Calculated properties

With DFT-LDA, we obtain for VH₄O₂BrCl (Cm) (remark: not the ground state; doubtful: it includes the strain energy of another functional's geometry) a VH₄O₂Cl₂–VH₄O₂Br₂ mixing energy (C2/m endmembers as reference) of -0.284 meV per atom.